crystal, symmetry, method, formation energy [eV atom⁻¹]
CuZnSe2, R3m, r²SCAN, -0.49